Within r2SCAN+rVV10, a gain peak (mostly the O-H stretch of OH bonded to Si) in the infrared difference spectrum (after less before, reacting groups only, field normal to the surface, 20 cm-1 line width) of the step O-H* + O-MoCl4* → (O)2MoCl3* + HCl (earlier: MoCl5 binds at O-H and loses Cl as HCl) on amorphous SiO2 with 4.1 OH/nm² (cell area 1.5 nm²) (remark: such values missed their lab check in r2SCAN+rVV10; one small patch, and a learned potential made the glass; the product may have lower forms) is found to have a harmonic frequency of 3826 cm⁻¹.
Within rev-vdW-DF2, the band of the rock of NH2 bonded to Si (6 modes per cell) on β-Si3N4(10-10) with 4.5 NH2 and 4.5 NH per nm² (1.3 nm² cell) (remark: such values missed their lab check in r2SCAN+rVV10) is found to have an intensity-weighted centroid of the harmonic frequencies of 930 cm⁻¹.
Within HSE06-D3(BJ), the band of the bend of NH bonded to three Al (the 2nd highest in wavenumber of 3 such; one mode per cell) at the reacting site after the step N-H* + HfCl4 → N-HfCl3* + HCl on (10-10) face of AlN whose topmost Al atoms each carry one NH2 and whose topmost N atoms each carry one H (cell area 0.9 nm²) (remark: the product may have lower forms) is found to have a harmonic frequency of 1019 cm⁻¹.
Within PBEsol at r2SCAN's lattice, a native C interstitial neighboring a Ga-on-Si substitution in 4H-SiC (4H polytype, charge -1, Cs symmetry, local vibrational mode: the 2nd highest of 2, in a phonon gap) (remark: its lab check passed, but had no case like this) is found to have a harmonic vibrational frequency of 639 cm⁻¹.
Within RPBE at r2SCAN's lattice, a vacancy on the Hf sublattice neighboring a Si-on-Hf substitution in monoclinic HfO2 (charge -4, C1 symmetry, local vibrational mode: the highest of 3) (remark: its lab check passed, but had no case like this) is found to have a harmonic vibrational frequency of 1084 cm⁻¹.
gaseous YCl2I (name: dichloroiodoyttrium) was studied in ωB97X-D3(BJ), where its ω_harm (mode 1 of 6, numbered by increasing wavenumber) equals 41 cm⁻¹, its ω_harm (mode 2 of 6, numbered by increasing wavenumber) equals 59 cm⁻¹, its ω_harm (mode 3 of 6, numbered by increasing wavenumber) equals 73 cm⁻¹, its ω_harm (mode 4 of 6, numbered by increasing wavenumber) equals 225 cm⁻¹, its ω_harm (mode 5 of 6, numbered by increasing wavenumber) equals 370 cm⁻¹ and its ω_harm (mode 6 of 6, numbered by increasing wavenumber) equals 397 cm⁻¹.
The band of the umbrella of CH3 bonded to Al (2 modes per cell) at the reacting site after the step Si-H* + AlMe3 → Si-AlMe2* + CH4 on Si(100)-(2×1) with the dangling bond of each dimer atom saturated by H (cell area 1.2 nm²) was studied in DFT-PBEsol (remark: the product may have lower forms), where its intensity-weighted centroid of the harmonic frequencies equals 1145 cm⁻¹.
Within RPBE at r2SCAN's lattice, H in an interstitial position neighboring a F-on-O substitution in theta-Al2O3 (charge 0, at a 3-fold site of O, C1 symmetry, local vibrational mode: the highest of 3, mainly a stretch of Al-H) (remark: rough, as the stretch pulls hard on its neighbours) is found to have a harmonic vibrational frequency of 1979 cm⁻¹.
Within RPBE at r2SCAN's lattice, a Be-on-Ga substitution neighboring As on the Ga site in GaAs (gallium arsenide) (charge -1, Cs symmetry, local vibrational mode: the 2nd highest of 3) is found to have a harmonic wavenumber for a supercell of 64 lattice sites with single-k-point sampling of 521 cm⁻¹.
The band of the twist of SiH2 bonded to Ge and Si (mixed with the rock of SiH3 bonded to Si; one mode per cell) at the reacting site after the step Si2H6(g) → Si2H5* + H* (at two bonded surface atoms (bare Ge and bare Ge)) on otherwise H-passivated (110) surface of Ge (cell area 1.4 nm²) was studied in r2SCAN+rVV10 (remark: the product may have lower forms), where its harmonic frequency equals 700 cm⁻¹ and its vibrational wavenumber in the harmonic approximation with hydrogen exchanged for deuterium equals 508 cm⁻¹.
The band of the symmetric stretch of H bonded to two Si (one mode per cell) at the reacting site after the step Si2H6(g) → Si2H5* + H* (at the two atoms of one dimer (bare Si and bare Si)) on clean Si0.75Ge0.25(001)-2×1 (cell area 2.4 nm²) was studied in DFT-PBEsol (remark: the product may have lower forms), where its harmonic frequency equals 986 cm⁻¹.
Within DFT-r2SCAN, H in an interstitial position neighboring a Mn-on-Ga substitution in GaN (gallium nitride) (charge 0, C3v symmetry, local vibrational mode: the 2nd highest of 3, a bend or wag of H across its bond to N, 2-fold degenerate) (remark: may lie within the host's longitudinal optical band) is found to have a harmonic vibrational frequency of 760 cm⁻¹.